Computed values

compound & system & functional & remark & transition level above valence band of amorphous HfO2 (+3/+2) [eV] \\
\hline
near-interfacial V_O defect with one H atom added, a-HfO$_2$ on a-Al$_2$O$_3$ & 0.9 angstroms inside the Al$_2$O$_3$ (amorphous) from interface 1 & r2SCAN meta-GGA & one site in one model; a metastable level in HSE06; the passivant doesn't stay bonded at the defect; a nearby site is lower; a lower state of another sort isn't counted; includes a wider rearrangement of the stack; its depth differs with its charge; the same calculation in HSE06 missed its lab check & 3.07 \\